Computed values

| Compound | Space group | System | Theory | Remark | Result |
|---|---|---|---|---|---|
| bare Ru(10-10) surface | - | etch step HF(g) → F (on 1 Ru) + H (on 3 Ru) (HF breaking its H-F bond), lateral cell area of 0.92 nm² | rev-vdW-DF2//r2SCAN+rVV10 | not checked against measurements; its electronic state is in doubt; r2SCAN+rVV10's magnetism here may be an artefact | activation barrier relative to the adsorbed state 0.26 eV; TS energy relative to separated reactants -0.09 eV; Eb,rev 0.90 eV |
| CuCl(110) slab | - | reaction Cu(acac)* → Cu vacancy + Cu(acac)(g) at a top Cu atom (originally bonded to 3 Cl), lateral cell area of 1.60 nm² | HSE06-D3(BJ)//r2SCAN+rVV10 | not checked against measurements; the whole slab distorted, so it may not be the real surface | energy to desorb the etch product 2.36 eV |
| initially bare (1-102) surface of α-Al2O3 after O → 2 Cl exchange at 6.6 O sites per nm² | - | reaction O(surface) + 2 HCl(g) → 2 Cl(surface) + H2O(g), lateral cell area of 1.22 nm² | RPBE//r2SCAN+rVV10 | not checked against measurements; a rebuilt layer, which a real surface needn't reach | avg. reaction energy, zero to current coverage -0.23 eV; coverage-averaged reaction energy, 4.1 nm⁻² → this coverage 0.70 eV |
| Si(100)-(2×1), with one H on each dimer atom | - | band of the skeletal bend at CH bonded to two C and Ru (mixed with the antisymmetric Ru-C stretch of CH bonded to two C and Ru; the lower in wavenumber of 2 such; one mode per cell) at the reacting site after the step Si-H* + Ru(EtCp)(dmpd) → Si-Ru(EtCp)* + Hdmpd (dmpd = 2,4-dimethylpentadienyl), 1.2 nm² cell | rev-vdW-DF2 | not checked against measurements; the product may have lower forms | IR intensity per cell with the field normal to the surface 1.0 km/mol |
| protolytic elimination of CH3CHCH2 from Pt(CH2CHCH2)2 + HI to form Pt(CH2CHCH2)I in the gas phase | - | - | r2SCAN-D4//ωB97X-D3(BJ) | the same calculation in ωB97M-V missed its lab check on activation energies | enthalpy change at 298 K from the separated reactants to the singlet activated complex of step 2 of 2 -9.5 kJ mol⁻¹ |
| Ag | #225 | Sn replacing Ag at the coherent twin interface with (111) twin plane, ΔE = E(site) − E(bulk site) | PBEsol on rescaled r2SCAN geometries (VASP) | not checked against measurements | E_site at d = 0.0 Å from the fault center (hexagonal layer) -0.037 eV; site energy ΔE in a cubic (ABC) stacking environment, 2.4 Å from the central plane of the planar defect -0.020 eV |
| a-InGaZnO4 | - | reaction Ga-O + HBr → Ga-Br + H-O of one molecule with one Ga-O bond, for one 2 Å Ga–O bond chosen for a low-energy transition state, attacked Ga bonded to 5 O, leaving O bonded to 2 Ga and 2 In at 93°, 100° and 121° to that bond | r2SCAN+rVV10 | this method missed its lab check on reaction energies; a learned potential made the glass; other bonds change too; the search is unsure in glasses with a metal; the molecule falls apart with no barrier; the attacked bond doesn't fully break; includes a lasting rearrangement of the glass | ΔGr (T = 25 °C, pi = 1 bar for every gas) -0.04 eV; ΔGr (T = 400 °C, pi = 1 bar for every gas) 0.56 eV; ΔGr (T = 900 °C, pi = 1 bar for every gas) 1.34 eV |
| reaction Ni(PF3)* → Ni* + PF3* on Ni-terminated δ-Ni2Si(100) (axes b < a < c) precovered with 8.6 SiCl per nm² | - | simulation cell of 1.05 nm² in the surface plane | RPBE//rev-vdW-DF2 | this method puts whole depositions too far uphill; the layer rearranges into a higher form than its reference, and a lower one may exist; the layer rearranges into a lower form than its reference; the layer has a lower arrangement that the search missed | energy of reaction with all species adsorbed separately -1.04 eV |
| Si(001)–Al2O3 interface | - | O atom (bonded to 2 Si at 1.72 to 1.75 Å and 1 Al at 1.99 Å; 5.5 Å from the defect's centre; 0.1 Å into the amorphous Al2O3 from the interface) at interstitial H (charge +1; 1.5 Å into the amorphous Al2O3 from the interface) in a stack | r2SCAN ΔSCF on HSE06 geometries | atoms' shifts narrowly missed their lab check; one small model of the interface | O 1s chemical shift relative to the same atom in the absence of the defect 0.32 eV |
| near-interface O vacancy in polar-face SiO2/4H-SiC interface model 3 | - | 3.8 Å from interface 1 on the amorphous SiO2 side, Si-face (0001) 4H-SiC/SiO2 interface, bonded to 2 Si atoms | r²SCAN | one site in one model; includes a wider rearrangement of the stack; the carrier is trapped on other atoms nearby; its rebonding leaves an atom further out short of a bond; not converged with the cell's size; the same calculation in HSE06 missed its lab check | effective correlation energy U (negative for negative-U behavior), charge state +1 -0.97 eV |
| wurtzite AlN | - | Al-site B neighboring a N monovacancy, total magnetic moment 1 μB for q = 0 and 0 μB for q = -1 | DD-r2SCAN | - | mass-weighted displacement ΔQ between charge states 0 and -1 4.63 amu^½ Å; largest atomic displacement between the 0 and -1 charge states 0.97 Å |
| β-Si3N4(0001) functionalized with NH2 at 6.0/nm² and NH at 6.0/nm² | - | band of the N-H stretch of hydrogen-bonded NH2 bonded to Hf and Si (the lower in wavenumber of 2 such; one mode per cell) at the reacting site after the step N-HfCl3* + NH3 → N-HfCl2(NH2)* + HCl (earlier: HfCl4 binds at N-H and loses Cl as HCl), lateral cell size 1.5 nm² | r2SCAN+rVV10 | not checked against measurements; the product may have lower forms | IR intensity per cell with the field normal to the surface 19 km/mol |
| zincite (ZnO) | - | Zn-site Li neighboring Zn-site Mg, charge 0, spin 1/2, about Cs symmetry, nucleus: Zn with 4 O at 1.93 to 2.02 Å, 2.02 Å from the atom with the most spin | r2SCAN on HSE06 geometries | the isotropic part lacks core polarization | isotropic hyperfine coupling constant of ⁶⁷Zn -14.3 MHz; Zn-67 anisotropic HFCC A_dip (A∥ = A_iso + 2A_dip) 2.38 MHz |
| amorphous Ga-Zn oxide (Ga:Zn = 1:2) | - | H atom (of a hydroxyl; nearest O at 0.998 and 1.71 Å; its O has Zn at 2.00 Å (which has 4 O), Zn at 2.03 Å (3 O), Zn at 2.05 Å (4 O)) at interstitial H (charge -1; as a hydroxyl; nearest metals Zn at 2.4 Å, Zn at 2.4 Å, Zn at 2.4 Å, Zn at 2.7 Å and Ga at 2.9 Å) | r²SCAN | such values missed their lab check, which had only other elements; a learned potential made the glass; it may ionize in a larger cell; metals trap two of the electrons, and in HSE06 such forms are almost never as stable as charge +1; includes a lasting rearrangement of the glass | ²H QCC (C_Q) 0.197 MHz; ηQ 0.03 |
| an O vacancy with 2 Al in place of 2 Hf beside it near the interface of amorphous HfO2 on amorphous In2O3 | - | 2.0 Å into the amorphous HfO2 from interface 1 | HISS | one site in one model; a metastable level in HSE06; a nearby site is lower; a lower state of another sort isn't counted; includes a wider rearrangement of the stack; the same calculation in HSE06 missed its lab check | Et − Ev (+1/0), a-In2O3 1.89 eV |
| rhombohedral LaAlO3 | R-3c | Ca on La's site next to N on O's site, charge +2, atom: Al with 5 O at 1.73 to 2.10 Å and 1 N at 1.84 Å, 1.8 Å from the defect | r2SCAN ΔSCF | such values missed their lab check, which had only other elements | change in aluminum 2p binding energy from its perfect-crystal value 0.21 eV; Al 2p BE shift due to initial-state effects, relative to the perfect lattice 0.21 eV; core-hole screening component of the aluminum 2p XPS chemical shift vs. the defect-free crystal 0.00 eV |
| amorphous In-Ga oxide (In:Ga = 1:1) | - | O atom (bonded to 2 In and 1 Ga; 2.05 Å from the defect) at an O vacancy (charge +2; the missing O was bonded to 2 In and 2 Ga; nearest metals Ga at 2.0 Å, Ga at 2.1 Å, In at 2.4 Å, In at 2.5 Å and Ga at 3.2 Å) | HSE06 on r2SCAN geometries | such values missed their lab check; a learned potential made the glass | C_Q (e²qQ/h) of ¹⁷O 6.46 MHz |
| alpha-cristobalite SiO2 (101) surface carrying 4.9 × 10¹⁴ single silanols/cm² | - | band of the symmetric C-H stretch of CH3 bonded to Si (3 modes per cell) at the reacting site after the step O-H* + SiMe3(NMe2) → O-SiMe3* + HNMe2, lateral cell size 1.6 nm² | HSE06-D3(BJ) | not checked against measurements; the product may have lower forms | IR intensity per cell with the field normal to the surface 1.5 km/mol |
| S_O near the interface of monolayer MoS2 capped with amorphous HfO2 | - | a-HfO2 side, 1.2 Å from interface 1, site with 3 Hf nearest neighbors | HSE06+D3(BJ) | one site in one model; this method missed its lab check | a_iso (33S, atom with the most spin, q = +5) 58.5 MHz |
| HfO2 | Pca21 | C on O's site next to Ta on Hf's site, charge 0, spin 1/2, on the O site with 3 Hf at a mean 2.10 Å, about C1 symmetry, nucleus: O with 3 Hf at 2.04 to 2.14 Å, 2.73 Å from the atom with the most spin | HSE06 | this charge is never the stable one; the electron may be partly the host's own | ¹⁷O isotropic hyperfine coupling constant -16.7 MHz; ¹⁷O dipolar hyperfine coupling T (A∥ = a_iso + 2T) -5.90 MHz; ¹⁷O quadrupole coupling constant 1.81 MHz; quadrupolar asymmetry parameter ηQ 0.43; site spin magnetisation (Voronoi-cell integration) 0.038 electrons; s-projected spin magnetization within the atom's PAW sphere 0.002 electrons |
| thermal atomic layer deposition of Mo on Mo(321) from Mo(CO)6 and NH3, with Mo(CO)6 dosed first | - | doses: 10 Pa for 2 s then 100 Pa for 10 s, with 5 s purges | a mean-field microkinetic model on RPBE//rev-vdW-DF2 (worse than guessing on published processes) | this model missed its lab check; every site acts as a step edge in the model; the model has no sink for the precursor's carbon, so any that stays limits growth; saturation is unsure, as dense layers rebuild the surface; unlimited, CVD-like growth from an endless supply of gas, with solid Mo2C favoured | net growth per cycle of molybdenum at a deposition temperature of 300 °C 220 atoms/nm²; net growth per cycle of molybdenum at a deposition temperature of 400 °C 410 atoms/nm² |
| monoclinic ZrO2 | #14 | Zr-site Mg neighboring Zr-site Ta, charge 0, spin 1/2, about C1 symmetry, nucleus: Ta with 7 O at 1.87 to 2.29 Å, part of the defect, 4.26 Å from the atom with the most spin | HSE06 | this charge is never the stable one | site spin magnetisation (Voronoi-cell integration) 0.000 electrons |
| CH3CHO(ads) → CH3CO(ads) + H(ads) on Al/Cu-terminated η2-CuAl(001) in the b < c < a axis setting | - | - | harmonic transition-state theory on r2SCAN+rVV10//rev-vdW-DF2 | the same calculation in rev-vdW-DF2 missed its lab check on barriers | log10 k_fwd (s⁻¹) at 200 °C 7.0; log10 k_fwd (s⁻¹) at 300 °C 8.1; log10 k_fwd (s⁻¹) at 400 °C 8.8; log10 of the backward rate constant in site⁻¹ s⁻¹ at 300 °C and unit coverages 10.3; reactive sticking coefficient at 300 °C (log10) 0.0 |
| near-interface O vacancy with added NH, for a-SiO2 on a-InGaZnO4 | - | a-InGaZnO4 side of interface 2, d = 0.7 Å | HSE06 | one site in one model; shallow levels aren't counted | stable defect charge at EF − EV = 0, with EV that of a-InGaZnO4 2 e; most stable charge state when EF lies at the CBM of a-InGaZnO4 0.00 e |
| non-crystalline In-Ga oxide of metal composition In:Ga = 3:1 | - | In atom (bonded to 5 O; to 6 O without the defect; 2.51 Å from the defect) at an O vacancy (charge +2; the missing O was bonded to 2 In and 1 Ga; nearest metals Ga at 2.0 Å, In at 2.5 Å, In at 3.0 Å, In at 3.2 Å and Ga at 3.4 Å) | r²SCAN | such values missed their lab check, which had only other elements; a learned potential made the glass; includes a lasting rearrangement of the glass | ¹¹⁵In quadrupolar coupling constant C_Q -280 MHz; ηQ 0.53 |
| freestanding (110)-oriented film of TiO2 in the α-PbO2 structure (Pbcn, 4 cation layers thick) | - | reference cell for hkl: 4.5 × 5.5 × 4.9 Å, adsorbate loading per face: 2 H2O per 35 Å² | r2SCAN+rVV10 | not checked against measurements | layer-resolved ECoN averaged over both slab faces, cation layer 1 from the surface 5.4; layer-resolved ECoN averaged over both slab faces, cation layer 2 from the surface 5.6 |
| the gas-phase dissociative electron attachment e⁻ + LaH(OiPr)2 → LaH(OiPr) + OiPr⁻ | - | - | r2SCAN-D4//ωB97X-D3(BJ) | not checked against measurements | thermodynamic energy threshold E_thr at 0 K 2.94 eV |
| BiSbTe3 | #10 | Sb-site Ga, atomically ordered alloy | r2SCAN+rVV10 | - | Bader charge of the Ga atom in charge state 0 0.66 e; Bader charge of the Ga atom in charge state -2 0.38 e |
| magnesium oxide MgO | #225 | Mg-site Pt, charge state -2 | r²SCAN | - | q_Bader(O) averaged over 2 atoms 2.0 Å from the defect center -1.45 e; Q_Mg (Bader, single atom at r = 2.3 Å from the defect centre) 1.62 e; q_Bader(O) averaged over 2 atoms 2.6 Å from the defect center -1.61 e; q_Bader(Mg) averaged over 4 atoms 2.6 Å from the defect center 1.67 e; q_Bader(O) averaged over 2 atoms 3.0 Å from the defect center -1.64 e; q_Bader(O) averaged over 2 atoms 3.1 Å from the defect center -1.67 e |
| W at the fcc Ir Σ9 (221)[1-10] symmetric tilt GB | - | Γ = 1/0.89 atoms/nm² | GGA-PBEsol | the same calculation in r2SCAN missed its lab check | min E_seg vs. substitutional solute in bulk Ir (E_seg < 0: segregation favored) -0.20 eV |
| Ta segregated at the Σ5 (210)[001] symmetric tilt grain boundary in bcc W | - | substituting for W on the boundary plane, one solute atom per 0.90 nm² | r²SCAN | this method missed its lab check | energy of the segregated solute minus that of the solute on a substitutional site in bulk W 0.14 eV |
| protolytic elimination of CH4 from Pt(CH3)2(CO)2 + N2H4 to form Pt(NH2NH)(CH3)(CO)2 in the gas phase | - | - | transition-state theory with Eckart tunneling on r2SCAN-D4//ωB97X-D3(BJ) | the same calculation in ωB97M-V missed its lab check on rates | decadic logarithm of the reaction rate constant in cm³ per molecule per second at 100 °C in the high-pressure limit -34.8; decadic logarithm of the reaction rate constant in cm³ per molecule per second at 200 °C in the high-pressure limit -30.7; decadic logarithm of the reaction rate constant in cm³ per molecule per second at 300 °C in the high-pressure limit -27.9; decadic logarithm of the reaction rate constant in cm³ per molecule per second at 400 °C in the high-pressure limit -25.8 |